Computed values

With PBE0, we obtain for zinc-blende CdS (F-43m) (+3% biaxial strain in the (001) plane, other dimensions held) a theoretical min. direct gap of 2.271 eV. Measurements on unstrained CdS (β, zincblende, F-43m) find a band gap of 2.5 eV.